formula  system  functional  remark  result
gaseous (cyclopentadienyl)trimethoxotitanium (TiCp(OMe)3)  Ti atom (bonded to 3 O and 5 C), gas phase, single molecule  PBEsol ΔSCF on r2SCAN+rVV10 geometries  its calibration, in a metal, may not carry over; less sure for a transition metal in a compound  Ti 2p3/2 ionization potential (IP, relative to vacuum, aligned to one experimental line) 461.88 eV
bare C54-TiSi2(001)  surface Ti atom (bonded to H and 8 Si, and to Si of the adsorbate; level with the adsorbate-free surface's top heavy atom) beside intact adsorbed trisilylamine, coverage 0.64 per nm²  RPBE ΔSCF on r2SCAN+rVV10 geometries  its lab check passed, but had no case like this; the thin slab distorts; the surface is metastable, as it has a lower form; its calibration, in a metal, may not carry over; at best metastable, as a reacted form is lower; a bond of the surface opens  Ti 2p3/2 XPS peak position on a Fermi-referenced binding-energy scale calibrated with one measured line 453.83 eV
a-HfO2/a-SiO2 capacitor with TiN(001) top and bottom electrodes and an extra 1.7 O atoms per nm²  Ti atom (bonded to 1 O at 2.02 Å and 5 N at 2.03 to 2.22 Å; bonded to the added O; in the electrode's outer plane against the amorphous HfO2) at interstitial O (2.0 Å into the amorphous HfO2 from the electrode's outer plane) in a stack  PBEsol ΔSCF on r2SCAN geometries  atoms' shifts narrowly missed their lab check; one small model of the interface; includes a wider rearrangement of the stack; atoms move off their sites  Fermi-level-referenced Ti 2p3/2 binding energy (calibrated with one measured line) 456.00 eV; Ti 2p BE shift vs. the mean BE inside the defect-free electrode 0.42 eV; initial-state component of the Ti 2p binding-energy shift, referenced to the average peak position inside the electrode in the defect-free structure 0.46 eV; contribution of final-state effects to the titanium 2p XPS shift from the mean peak position inside the electrode of the defect-free system -0.04 eV
monoclinic HfO2(010) between TiN(001) electrodes with 3.7 more O per nm²  Ti atom (bonded to 1 O at 1.92 Å, 4 N at 1.94 to 2.13 Å and 1 F at 2.33 Å; bonded to the added F; in the electrode's outer plane) at F on N's site (in the electrode's outer plane) in a stack  r2SCAN ΔSCF  atoms' shifts narrowly missed their lab check; one small model of the interface  Fermi-level-referenced Ti 2p3/2 binding energy (calibrated with one measured line) 455.58 eV; Ti 2p BE shift vs. the mean BE inside the defect-free electrode 0.61 eV
amorphous SiO2 between TiN(001) electrodes with 1.7 more O per nm²  mean line of the regular Ti atoms inside the electrode in a stack  r2SCAN ΔSCF  one small model of the interface  Fermi-level-referenced Ti 2p3/2 binding energy (calibrated with one measured line) 455.09 eV
surface-hydroxylated anatase TiO2(001) (4.7 OH_t/nm²)  surface Ti atom (bonded to 5 O, and to O of the adsorbate; 1.6 Å below the adsorbate-free surface's top heavy atom) beside intact adsorbed iPrOH, adsorption density 0.78 nm⁻²  HSE06 ΔSCF on r2SCAN+rVV10 geometries  the real surface's full reconstruction is left out; its calibration, in a metal, may not carry over; less sure for a transition metal in a compound  Ti 2p3/2 binding energy (referenced to the vacuum level of the adsorbate-free surface, calibrated to one measured line) 463.81 eV
(001)-oriented monoclinic HfO2 between (001)-oriented Ti3AlC electrodes  Ti atom (bonded to 1 O at 1.94 Å, 1 C at 2.09 Å and 4 Al at 2.75 to 3.05 Å; in the electrode's outer plane) in a stack  r2SCAN ΔSCF  atoms' shifts narrowly missed their lab check; one small model of the interface; the stack's own moments are left out  Fermi-level-referenced Ti 2p3/2 binding energy (calibrated with one measured line) 454.54 eV; Ti 2p binding energy shift relative to the average peak position in the electrode interior 0.37 eV
α-cristobalite SiO2(101) with 4.9 single silanols per nm²  Ti atom (in C3H11HfO6Ti; bonded to 4 O) of the adsorbed product of the step Hf-O-H* + Ti(OMe)4 → Hf-O-Ti(OMe)3* + MeOH (earlier: HfCl4 binds at O-H and loses Cl as HCl, then H2O replaces the grafted group's Cl with OH, releasing HCl (three times)), coverage 0.61 per nm²  HSE06 ΔSCF on r2SCAN+rVV10 geometries  its lab check passed, but had no case like this; its calibration, in a metal, may not carry over; the product may have lower forms; less sure for a transition metal in a compound  Ti 2p3/2 binding energy (referenced to the vacuum level of the adsorbate-free surface, calibrated to one measured line) 463.55 eV